1. VMo6 (space group R-3m): PBEsol B$_0$ 271 GPa
2. TiNb2TaC4 (space group Pmm2): PBEsol Debye temperature Θ$_D$ from the average sound velocity 750.2 K
3. Zr2Au4ZnAl (space group P-3m1): PET-OMat-S (machine-learned potential) lowest optical-branch frequency at the BZ center (negative for an imaginary mode) 49.69 1/cm
4. cubic HfRhPdSn (space group F$\bar{4}$3m), lattice fixed to that of HfRhNiSn: HSE06 N(E) within ~0.2 eV of E$_F$ 0.427 states/eV per atom, ⟨v$_F$⟩ 5.261 10⁵ m/s
5. orthorhombic Zn$_2$CdO$_3$ (space group Immm): r²SCAN calculated lowest direct bandgap 1.383 eV
6. Mg3Zn2O5 (space group R-3m): rigid-ion Morse (force field) volume 9 Å^3/atom
7. ZnCd2HgSe4 (space group Cm): r²SCAN volume 27 Å^3/atom
8. monoclinic Hf$_2$TaV$_3$C$_4$ (space group C2): r²SCAN+D3(BJ) formation energy from the elements -0.8 eV/atom
9. cubic HfPdCuSn (space group F$\bar{4}$3m): PBEsol (remark: without LO-TO splitting) highest phonon wavenumber at q = 0 (without LO–TO splitting) 150 1/cm
10. cubic tungsten trioxide (WO$_3$) (space group Im$\bar{3}$): HSE06 (remark: doubtful) formation energy from the elements -2.1 eV/atom; vs expt.: WO3 (P21/c): formation enthalpy = -838.6 kJ/mol, or -2.173 eV/atom (298 K)
11. monoclinic ordered Mg$_{0.5}$Cd$_{0.25}$Zn$_{0.25}$S (space group Cm): PBEsol+D3(BJ) (remark: doubtful: it includes the strain energy of another functional's geometry) formation energy from the elements -1.1 eV/atom
12. TlPbTeBr (space group R3m): rSCAN formation energy from the elements -0.7 eV/atom